Computed values

dehydrated amorphous SiO2 surface exposing strained silicon atoms and bearing 1.4 free OH groups per square nanometer, C atom (bonded to 3 H and C) of intact adsorbed BuNH2, coverage 0.69 per nm² by r2SCAN+rVV10 (remark: one small patch, and a learned potential made the glass; the surface is metastable, as it has a lower form) → internuclear distance of the carbon-hydrogen bond 1.09 Å, length of the C–C bond 1.52 Å, perpendicular height above the outermost heavy atom of the adsorbate-free substrate 0.1 Å
a-InGaZnO4, Ga atom (neighbours O at 1.78, 1.85 and 1.87 Å; H at 1.63 Å; nearest metal Zn at 2.87 Å; 1.63 Å from the defect) at an O vacancy holding one H (charge +1; as H on metal; the missing O was bonded to 2 In, 1 Ga and 1 Zn; nearest metals Ga at 1.7 Å, In at 2.4 Å, Zn at 2.6 Å, In at 2.8 Å and Zn at 3.2 Å) by LAK ΔSCF on r2SCAN geometries (remark: not checked against measurements; a learned potential made the glass; without the cell's charged background, about 0.2 eV higher per unit of positive charge) → XPS chemical shift ΔEb of the Ga 2p level relative to its mean in the defect-free film 0.15 eV